DFT results

Ge4Te3Se, atomically thin sheet | vdW-DF-cx | electron affinity 3.5 eV